First-principles data

Task: estimate the DFT-LDA result for Tl2Se5 [I4/m].
Answer: computed electronic band gap 0.48 eV

Q: What does PET-OMAD-S (machine-learned potential) give for NbMoSi [No. 69]?
A: The average volume per atom is 15.0 A^3/atom.

Q: What does HSE06 hybrid DFT give for TaV3 [No. 225]?
A: The electronic density of states near the Fermi level (within about 0.2 eV) is 1.314 states/eV per atom and the ⟨vF⟩ is 4.742 10⁵ m/s.

Task: estimate the HSE06+D3(BJ) result for Nb3Te2 [I4/mmm] (+2% biaxial strain in the (001) plane, other dimensions held).
Answer: electronic density of states near the Fermi level (within about 0.2 eV) 0.420 states/eV per atom and half-trace of the in-plane stress tensor (compression negative) 6.824 GPa